First-principles data

crystal & case & method & remark & result \\
\hline
SiGe (F-43m) with Sb on 6.25% of the Ge sites (1.5×10²¹ cm⁻³) & ordered alloy, periodic array of neutral dopants, at the undoped r2SCAN lattice, no spin-orbit coupling & r2SCAN & not checked against measurements & undoped-host L-valley offset E_L − E_c 0.421 eV; change with doping in the height of the L valley above the conduction band edge 0.019 eV \\
SiGe (F-43m) with In replacing 3.12% of the Ge atoms (7.3×10²⁰ cm⁻³) & long-range-ordered alloy, regularly spaced neutral dopants, constrained to the pristine r2SCAN cell, no SO coupling & TASK on r²SCAN geometries & not checked against measurements & undoped-host L-valley offset E_L − E_c 0.541 eV; change with doping in the height of the L valley above the conduction band edge 0.018 eV \\
GaAs (F-43m) with Cd replacing 3.12% of the Ga atoms (6.9×10²⁰ cm⁻³) & periodically repeated neutral dopants, lattice constants fixed at the undoped r2SCAN values, no SOC & r2SCAN & not checked against measurements & undoped-host L-valley offset E_L − E_c 0.409 eV; change with doping in the height of the L valley above the conduction band edge 0.013 eV \\
SiGe (F-43m) with C replacing 0.926% of the Ge atoms (2.2×10²⁰ cm⁻³) & long-range-ordered alloy, regularly spaced neutral dopants, constrained to the pristine r2SCAN cell, no SO coupling & LAK on r²SCAN geometries & not checked against measurements & undoped-host L-valley offset E_L − E_c 0.451 eV; change with doping in the height of the L valley above the conduction band edge -0.086 eV \\
GaAs (F-43m) with C replacing 3.12% of the Ga atoms (6.9×10²⁰ cm⁻³) & periodically repeated neutral dopants, lattice constants fixed at the undoped r2SCAN values, no SOC & HSE06 on r²SCAN geometries & not checked against measurements; its carriers are neither clearly free nor bound & undoped-host L-valley offset E_L − E_c 0.411 eV \\
SiGe (F-43m) with N replacing 3.12% of the Si atoms (7.3×10²⁰ cm⁻³) & long-range-ordered alloy, regularly spaced neutral dopants, constrained to the pristine r2SCAN cell, no SO coupling & LAK on r²SCAN geometries & not checked against measurements & undoped-host L-valley offset E_L − E_c 0.451 eV \\
SiGe:Bi (F-43m, [Bi] = 1.5×10²¹ cm⁻³, 6.25% of the Si sublattice) & long-range-ordered alloy, regularly spaced neutral dopants, constrained to the pristine r2SCAN cell, no SO coupling & TASK on r²SCAN geometries & not checked against measurements & undoped-host L-valley offset E_L − E_c 0.541 eV \\
SiGe:C (F-43m, [C] = 1.5×10²¹ cm⁻³, 6.25% of the Ge sublattice) & long-range-ordered alloy, regularly spaced neutral dopants, constrained to the pristine r2SCAN cell, no SO coupling & r2SCAN & not checked against measurements & undoped-host L-valley offset E_L − E_c 0.421 eV \\
GaAs (F-43m) with Sn on 3.12% of the Ga sites (6.9×10²⁰ cm⁻³) & periodic array of neutral dopants, at the undoped r2SCAN lattice, no spin-orbit coupling & TASK on r²SCAN geometries & not checked against measurements & undoped-host L-valley offset E_L − E_c 0.337 eV; change with doping in the height of the L valley above the conduction band edge 0.041 eV \\
GaAs:C (F-43m, [C] = 1.4×10²¹ cm⁻³, 6.25% of the As sublattice) & periodically repeated neutral dopants, lattice constants fixed at the undoped r2SCAN values, no SOC & r2SCAN & not checked against measurements & undoped-host L-valley offset E_L − E_c 0.411 eV; change with doping in the height of the L valley above the conduction band edge 0.188 eV \\
SiGe (F-43m) with Sb on 3.12% of the Ge sites (7.3×10²⁰ cm⁻³) & ordered alloy, periodic array of neutral dopants, at the undoped r2SCAN lattice, no spin-orbit coupling & LAK on r²SCAN geometries & not checked against measurements & undoped-host L-valley offset E_L − E_c 0.451 eV; change with doping in the height of the L valley above the conduction band edge 0.012 eV \\
GaAs (F-43m) with Ge replacing 1.56% of the Ga atoms (3.4×10²⁰ cm⁻³) & periodically repeated neutral dopants, lattice constants fixed at the undoped r2SCAN values, no SOC & TASK on r²SCAN geometries & not checked against measurements & undoped-host L-valley offset E_L − E_c 0.338 eV \\